DFT results

Compound	Case	Functional	on-site force constant along the stiffest axis (all other atoms fixed) [eV/Å²]	Second-largest eigenvalue of the single-atom Hessian (all other atoms frozen) [eV/Å²]	on-site force constant along the softest direction (all other atoms fixed) [eV/Å²]
4H-carborundum	scandium-chlorine pair (Sc_Si–Cl_C), 4H polytype, charge 0, Cs symmetry, atom: the defect's Cl, with 3 Si and 1 Sc as neighbours	r²SCAN	12.2	10.4	8.12